Within DFT (PBEsol), the (201) facet of Ti₈CN₄ (P4̄m2, tetragonal) is found to have a surface energy per unit area of 2.35 J/m2.
The (120) facet of zirconium titanium germanide (ZrTi₂Ge) (P4₂/n, tetragonal) was studied in r2SCAN meta-GGA, where its surface energy per unit area equals 1.87 J/m2.
CaWO₄ (calcium tungsten oxide) (P2/c, monoclinic) was studied in r2SCAN meta-GGA, where its STH binding energy equals 0.811 eV and its separation between the STH level and the top of the valence band equals 2.15 eV.
Within r2SCAN meta-GGA, europium titanium oxide (Eu₂TiO₄) (I4/mmm, tetragonal) is found to have a max. atomic moment of 6.57 Bohr magnetons, a μ_0M_s of 1.74 T, a magnitude of the spin polarization at the Fermi level of 86 % and an energy by which FM order is favored over the best competing order of 6 meV per magnetic atom.
Within r2SCAN+rVV10, calcium copper germanide (Ca₂CuGe₂) (C2/m, monoclinic) is found to have an enthalpy of formation of -0.62 eV atom⁻¹.
Within band alignment in G0W0 (on r2SCAN's bands), the (001) surface of Li2CaTiO4 (I-42m) is found to have a G0W0 ionization potential of the most stable surface of 6.58 eV and a one-shot GW electron affinity at the most stable facet of -0.69 eV.
Within r2SCAN meta-GGA, Sr2LaO3 (Immm) is found to have a Wulff shape elongation of 1.02, a flatness of the crystal's equilibrium form of 1.01, a fractional area of the dominant set of symmetry-equivalent faces on the Wulff polyhedron of 28 %, an average surface energy of the equilibrium crystal shape of 0.576 J/m2, a formation energy of a 5-nanometer particle of -2.864 eV atom⁻¹ and a Wadell sphericity of the Wulff polyhedron of 0.92.
The (321) surface of Mg4Zn11BeS16 (I-42m) was studied in r2SCAN meta-GGA, where its surface energy per unit area equals 0.82 J/m2.